Computed values

Crystal, Symmetry, System, Method, Result, experiment
dolomite-type BaB2TiO6, -, -, GGA-PBEsol, lowest optical phonon frequency at Γ (imaginary shown as negative) 82.95 cm-1; average high-frequency dielectric constant 4.190; n∞ (orientational average) 2.047; optical birefringence (extraordinary minus ordinary) -0.263, -
delafossite YCuO2, R-3m, "+1% uniaxial strain along [0001], other dimensions held", GGA-PBEsol, lowest optical phonon frequency at Γ (imaginary shown as negative) 124.0 cm-1; average high-frequency dielectric constant 5.004; n∞ (orientational average) 2.237; optical birefringence (extraordinary minus ordinary) -0.126, -
InGaPAs, Pmm2, -1.5% biaxial strain in the (001) plane, DFT-LDA, lowest optical phonon frequency at Γ (imaginary shown as negative) 62.98 cm-1, -
Cr3Si-type Nb3Sb, -, -, r²SCAN, lowest optical phonon frequency at Γ (imaginary shown as negative) 111.5 cm-1, -
Cu2Ga2SSe3, C2, -, PET-OMat-S (machine-learned potential), lowest optical phonon frequency at Γ (imaginary shown as negative) 61.32 cm-1, -
MoW, Cmmm, lattice fixed to that of TiW, GGA-PBE, lowest optical phonon frequency at Γ (imaginary shown as negative) 137.5 cm-1, -
In4GaSbAs4, I4mm, -, SevenNet-l3i5 (machine-learned potential), lowest optical phonon frequency at Γ (imaginary shown as negative) -87.70 cm-1, -
Sc2InGa2N5, R3m, -, PET-OMat-S (machine-learned potential), lowest optical phonon frequency at Γ (imaginary shown as negative) 72.07 cm-1, -
CdSn3S4, R-3m, -, PET-MAD-S 1.6 (machine-learned potential), lowest optical phonon frequency at Γ (imaginary shown as negative) 22.11 cm-1, -
hexagonal trirubidium antimonide, P6_3/mmc, -3% strain applied along the [1-100] axis, MACE-MPA-0 (machine-learned potential), lowest optical phonon frequency at Γ (imaginary shown as negative) 27.95 cm-1, -
Pb4C3Ge, Cm, -, SevenNet-0 (machine-learned potential), lowest optical phonon frequency at Γ (imaginary shown as negative) 15.62 cm-1, -
Ta2TiMoC2, P3m1, -, PET-OMAD-S (machine-learned potential), lowest optical phonon frequency at Γ (imaginary shown as negative) 51.25 cm-1, -
In2GaAl2P5, R3m, +1.2% strain applied along the [1-100] axis, r²SCAN, lowest optical phonon frequency at Γ (imaginary shown as negative) 44.85 cm-1; average high-frequency dielectric constant 8.631; n∞ (orientational average) 2.938, -
Ga4TeSe3, P-3m1, ordered P-3m1 structure with 17% unlike-atom pairs, PET-OMAD-S+D3(BJ) (machine-learned potential), lowest optical phonon frequency at Γ (imaginary shown as negative) 14.60 cm-1, -
MgGeN2, P3m1, +3% biaxial strain in the (0001) plane, PET-OMAD-S (machine-learned potential), lowest optical phonon frequency at Γ (imaginary shown as negative) 169.0 cm-1, -
TiTaC2, P4/mmm, "+2% uniaxial deformation along [100], cell otherwise fixed", r²SCAN, lowest optical phonon frequency at Γ (imaginary shown as negative) 231.1 cm-1, -
Sc3InO6, R3, -, MACE-MPA-0 (machine-learned potential), lowest optical phonon frequency at Γ (imaginary shown as negative) 158.5 cm-1, -
Ag2CuSn, Pm, -, PET-MAD-S 1.6 (machine-learned potential), lowest optical phonon frequency at Γ (imaginary shown as negative) 34.18 cm-1, -
LaSi2TaO8, I-4m2, -, MACE-MPA-0 (machine-learned potential), lowest optical phonon frequency at Γ (imaginary shown as negative) 110.5 cm-1, -
SnPtSe4, -, "sheet, +2% biaxial strain in its plane", GGA-PBEsol, lowest optical phonon frequency at Γ (imaginary shown as negative) 77.15 cm-1, -
Mn6IrNiN2, P4/mmm, -, DFT-LDA, lowest optical phonon frequency at Γ (imaginary shown as negative) -92.86 cm-1, -
RuCo3, Cmc2_1, -, SevenNet-0 (machine-learned potential), lowest optical phonon frequency at Γ (imaginary shown as negative) 94.01 cm-1, -
ScAlN2, P4/mmm, -, GGA-PBEsol, lowest optical phonon frequency at Γ (imaginary shown as negative) 190.2 cm-1, -
HfCrNbN3, I4mm, -, PET-OMat-S (machine-learned potential), lowest optical phonon frequency at Γ (imaginary shown as negative) 32.74 cm-1, -
LaH2F, P6/mmm, +1% strain applied along the [11-20] axis, GGA-PBEsol, lowest optical phonon frequency at Γ (imaginary shown as negative) 46.52 cm-1; average high-frequency dielectric constant 3.986, -
Sr2MnVO6, P4/mmm, -, PET-OMat-S (machine-learned potential), lowest optical phonon frequency at Γ (imaginary shown as negative) -159.2 cm-1, -
RbPb2PBr2, P-6m2, -, PET-MAD-S 1.6 (machine-learned potential), lowest optical phonon frequency at Γ (imaginary shown as negative) 31.08 cm-1, -
zinc-blende boron monophosphide, -, "ε_biax = +2.25% in the (001) plane, all other strains zero", r2SCAN+D3(BJ)-ATM, lowest optical phonon frequency at Γ (imaginary shown as negative) 787.6 cm-1; average high-frequency dielectric constant 8.777, "unstrained BP (zincblende, F-43m): electronic permittivity = 8.6"
Ag6BSi2, P-62m, -, SevenNet-0 (machine-learned potential), lowest optical phonon frequency at Γ (imaginary shown as negative) 17.39 cm-1, -
LaY, P-6m2, under 8 GPa pressure, PET-MAD-S 1.6 (machine-learned potential), lowest optical phonon frequency at Γ (imaginary shown as negative) 66.64 cm-1, -
trilithium arsenide, P6/mmm, -, DFT-LDA, lowest optical phonon frequency at Γ (imaginary shown as negative) 78.26 cm-1, -
Pt4S7Te, R3m, -, MACE-MPA-0 (machine-learned potential), lowest optical phonon frequency at Γ (imaginary shown as negative) 83.96 cm-1, -